Within r²SCAN+rVV10//rev-vdW-DF2, the reaction Zn(iPr-amd)(C2H5)* → Zn(iPr-amd)* + C2H5* on Cu(111) (iPr-amd: N,N'-diisopropylacetamidinate) (remark: the same calculation in rev-vdW-DF2 missed its lab check) is found to have a barrier height from the adsorbed reactant to the transition state of 0.69 eV and an apparent activation barrier, referenced to the gas-phase reactant of -1.35 eV.
Within rev-vdW-DF2, the elementary step SiH₃CH₃* → CH₃* + SiH₃* over the Si termination of Mo₃Si(110) in the presence of preadsorbed fluorine (17.7 atoms/nm²) (slab cell with a surface area of 1.35 nm²) (remark: this method missed its lab check on clean surfaces' barriers; the surface itself rearranges; the layer rearranges into a higher form than its reference, and a lower one may exist; only an estimate, as no saddle converged) is found to have a barrier height from the adsorbed reactant to the transition state of 4.26 eV, a transition-state energy relative to the separately adsorbed products of 1.28 eV and an apparent activation barrier, referenced to the gas-phase reactant of 4.01 eV.